Sn₂PuI₆ in C2/m by r2SCAN+rVV10 => average Bader charge of Pu 1.44 e, average Bader charge of Sn 0.95 e, average Bader charge of I -0.56 e
Pa₃Fr₄Si₄O₁₇ in C2/m by r2SCAN => average Bader charge of Fr 0.90 e, average Bader charge of Pa 2.96 e, average Bader charge of Si 3.31 e, average Bader charge of O -1.51 e
SrCdBi2 in I4/mmm by r2SCAN+rVV10 => average Bader charge of Sr 1.38 e, average Bader charge of Cd 0.15 e, average Bader charge of Bi -0.76 e
Pd₉CrHf₂ in P4/mmm by r2SCAN => average Bader charge of Hf 1.85 e, average Bader charge of Cr 0.96 e, average Bader charge of Pd -0.52 e
PdTaTi₂ in P4/mmm by r2SCAN => average Bader charge of Ti 1.11 e, average Bader charge of Ta -0.81 e, average Bader charge of Pd -1.40 e
GaMnTi₂ in P4/mmm by r2SCAN => average Bader charge of Ti 1.15 e, average Bader charge of Mn -1.18 e, average Bader charge of Ga -1.11 e
Rh₄Mg₄Ca₃ in Immm by r2SCAN => average Bader charge of Ca 1.33 e, average Bader charge of Mg 1.41 e, average Bader charge of Rh -2.41 e
RhCa₆Sb₂ in P-62m by r2SCAN+rVV10 => average Bader charge of Ca 1.28 e, average Bader charge of Rh -3.24 e, average Bader charge of Sb -2.21 e
RuMgY₃ in Fmmm by r2SCAN => average Bader charge of Y 1.18 e, average Bader charge of Mg -0.99 e, average Bader charge of Ru -2.57 e
OsFr₄O₄ in I4/m by r2SCAN+rVV10 => average Bader charge of Fr 0.82 e, average Bader charge of Os 1.54 e, average Bader charge of O -1.21 e
PtZr₆As₂ in P-62m by r2SCAN => average Bader charge of Zr 1.06 e, average Bader charge of Pt -2.59 e, average Bader charge of As -1.89 e
AgLa₂C₂ in C2/c by r2SCAN => average Bader charge of La 1.60 e, average Bader charge of Ag -0.98 e, average Bader charge of C -1.11 e
AlRhV₆ in Pm-3 by r2SCAN => average Bader charge of V 0.38 e, average Bader charge of Rh -2.03 e, average Bader charge of Al -0.28 e
MgMn₂B₂O₆ in R3 by r2SCAN+U => average Bader charge of Mg 1.76 e, average Bader charge of Mn 1.55 e, average Bader charge of B 2.41 e, average Bader charge of O -1.61 e
Ga₅AuRh₆ in Cmmm by r2SCAN => average Bader charge of Rh -0.52 e, average Bader charge of Au -0.35 e, average Bader charge of Ga 0.69 e
La6Co13In in I4/mcm by r2SCAN => average Bader charge of La 1.04 e, average Bader charge of Co -0.33 e, average Bader charge of In -1.95 e
MnMgSb in Pnma by r2SCAN => average Bader charge of Mg 1.55 e, average Bader charge of Mn 0.20 e, average Bader charge of Sb -1.76 e
MoBi₆O₁₂ in R-3 by r2SCAN => average Bader charge of Bi 1.96 e, average Bader charge of Mo 2.86 e, average Bader charge of O -1.22 e
LaYRu in I4mm by r2SCAN+rVV10 => average Bader charge of La 0.84 e, average Bader charge of Y 1.07 e, average Bader charge of Ru -1.91 e
Cd₂Mg₆Ba in P4/mmm by r2SCAN => average Bader charge of Ba 1.20 e, average Bader charge of Mg 0.43 e, average Bader charge of Cd -1.88 e
Cr₂Mn₃Li₅O₁₀ in P-1 by r2SCAN+U => average Bader charge of Li 0.90 e, average Bader charge of Mn 1.78 e, average Bader charge of Cr 1.82 e, average Bader charge of O -1.35 e
AmCs₃F₇ in Cm by r2SCAN => average Bader charge of Cs 0.93 e, average Bader charge of Am 2.66 e, average Bader charge of F -0.78 e
calcium nitride bromide in R-3m by r2SCAN => average Bader charge of Ca 1.44 e, average Bader charge of N -2.04 e, average Bader charge of Br -0.85 e
Al₂In₄Sr₃ in C2/m by r2SCAN => average Bader charge of Sr 1.34 e, average Bader charge of In -1.05 e, average Bader charge of Al 0.10 e